bare W(110) slab, reaction [C4H9N]H* + Hf(NMe2)4 → [C4H9N]Hf(NMe2)3* + HNMe2 (Hf(NMe2)4 = tetrakis(dimethylamido)hafnium) at a full inhibitor layer of butylamine (bound by BuNH2 → C4H10N* + ½ H2; 6.1 per nm²), less one molecule per cell,, 1.48 nm² supercell, gas pressure 10 Pa by transition-state theory on optB88-vdW//r2SCAN+rVV10 (remark: not checked against measurements; from a constrained structure, not a true saddle; the final products' energy is unknown; with estimated vibrations) -> log10 of the net turnover frequency in s⁻¹ at 150 °C, neglecting competing reactions -84.4, log10 of the net turnover frequency in s⁻¹ at 250 °C, neglecting competing reactions -69.6, log10 of the net turnover frequency in s⁻¹ at 350 °C, neglecting competing reactions -59.5